First-principles data

YRhPdZn(110) slab in #216, film thickness 4.5 Å by r²SCAN+D3(BJ)-ATM => near-Fermi-level density of states (DOS, window half-width ≈ 0.2 eV) 0.402 states/eV per atom
InGa$_{2}$Al$_{3}$N$_{6}$ in #157, Ge substitutional on Ga, 1/6 substitution by MVS => computed maximum bandgap in the neighbourhood of the Fermi energy 2.847 eV, computed energy gap between occupied and unoccupied states 0.000 eV
K$_{4}$Ta$_{3}$BiO$_{12}$ in #229, Ti substitutional on Ta, 1/6 substitution by PBEsol (remark: doubtful) => net spin magnetic moment per cell 0.316 μ_B, maximum site-projected spin moment 0.021 μ_B
gallium sesquiselenide in #12, Pb substitutional on Ga (4-fold site), 1/12 substitution by r²SCAN+rVV10+SOC => computed maximum bandgap in the neighbourhood of the Fermi energy 1.457 eV, computed energy gap between occupied and unoccupied states 0.000 eV; vs lab value: undoped Ga2Se3 (phase not stated): band gap 1.9 eV
Rb$_{2}$HfClBr$_{5}$ in #107, neutral Rb vacancy, cell size N$_{atoms}$ = 36 by PBEsol => computed maximum bandgap in the neighbourhood of the Fermi energy 3.119 eV
LaSc$_{3}$Al$_{8}$ in #8, neutral Sc vacancy (next to 12 Al and 4 Sc), cell size N$_{atoms}$ = 36 by r2SCAN => avg. 1NN radial relaxation around the defect (+ outward, − inward) 0.001 angstrom, max. displacement of host atoms 0.310 angstrom
HfIn$_{2}$(001) slab in #141, film thickness 20.1 Å by MS-B86bl (remark: doubtful: it includes the strain energy of another functional's geometry) => surface energy γ 1.2 J m⁻²
InSbS in #12 by HSEsol => computed minimum direct energy gap 1.806 eV, hole effective mass (harmonic mean over directions) 0.553 mₑ
CaLaPd$_{5}$As$_{2}$ in #123, neutral As antisite on the Pd site (12-fold site), vs. pure elements, 36 atoms/cell by r²SCAN+D3(BJ) => energy of formation 1.1 eV
Sc$_{4}$NiCu$_{3}$ in #123, neutral Ni antisite on the Cu site (site 2 of 2), vs. pure elements, 32 atoms/cell by LDA (remark: doubtful: it includes the strain energy of another functional's geometry) => energy of formation -0.3 eV
CaY2Se4 in Imma, P substituting for Se (4-fold site), 1 in 32 by HSE06 => computed maximum bandgap in the neighbourhood of the Fermi energy 1.389 eV, computed energy gap between occupied and unoccupied states 1.389 eV, net spin magnetic moment per cell 1 μ_B, maximum site-projected spin moment 0.313 μ_B
Cu$_{2}$Ga$_{2}$Se$_{3}$Te in #5 by r2SCAN => lattice parameter along the a axis 12.65 angstrom, unit-cell edge length b 5.708 angstrom, cell length c 5.724 angstrom, lattice parameter β (conventional cell) 116.4 °
Sc$_{3}$RuCoAl$_{4}$ in #174 by MACE-MPA-0 (machine-learned potential) => stiffness matrix element C44 72.42 GPa, frequency of the highest optical mode at Γ in the computed cell 312.8 cm-1, Poisson's ratio (Hill) 0.267, longitudinal wave speed c$_{L}$ in a polycrystal 6.492 km/s, transverse acoustic velocity v$_{T}$ in polycrystalline form 3.658 km/s, Debye temperature (elastic) 473.7 K
Ca3Mg2Ag in P4/mmm, In substituting for Mg, 1 in 8 by r2SCAN => near-Fermi-level density of states (DOS, window half-width ≈ 0.4 eV) 0.693 states/eV per atom
Ba$_{2}$MgSeO$_{6}$ in #225, neutral O vacancy, vs. pure elements, 40 atoms/cell by BLYP (remark: doubtful: it includes the strain energy of another functional's geometry) => energy of formation 1.7 eV
In5P4Sb in Cm, (010) surface, 8.5 Å film by r2SCAN => surface energy γ 0.6 J m⁻²
Y$_{2}$Sc$_{2}$BBr$_{5}$ in #12, neutral Sc antisite on the Y site, vs. pure elements, 30 atoms/cell by r2SCAN => energy of formation 0.2 eV
MnFe$_{6}$Al$_{5}$(010) slab in #65, film thickness 12.0 Å by PBEsol => mean nearest-neighbor separation 2.419 angstrom, slab thickness between the outermost nuclei 10.42 angstrom, shortest interatomic distance d$_{min}$ 2.383 angstrom
Y$_{5}$CN$_{4}$ in #166, neutral Y vacancy (site 2 of 3), cell size N$_{atoms}$ = 30 by HSE06 => near-Fermi-level density of states (DOS, window half-width ≈ 0.4 eV) 0.270 states/eV per atom
Ta$_{3}$Nb$_{5}$ in #123, neutral Nb vacancy (site 3 of 3), cell size N$_{atoms}$ = 32 by PBEsol => near-Fermi-level density of states (DOS, window half-width ≈ 0.4 eV) 1.329 states/eV per atom
CsBeCl$_{3}$ in #12, I substitutional on Cl (3-fold site), 1/18 substitution by PET-OMat-S (machine-learned potential) => ΔE$_{sub}$ 1.4 eV
VRu$_{4}$Ge$_{3}$(100) slab in #139, film thickness 10.6 Å by r²SCAN+D3(BJ)-ATM (remark: doubtful: it includes the strain energy of another functional's geometry) => surface energy γ 1.6 J m⁻²
MgLa2Al7 in P-4m2, Cd substituting for Al (site 1 of 5), 1 in 28 by r²SCAN+SOC => near-Fermi-level density of states (DOS, window half-width ≈ 0.4 eV) 0.426 states/eV per atom
Zr2N2S in P-3m1, (11-20) surface, 7.2 Å film by r2SCAN => IP 4.4 eV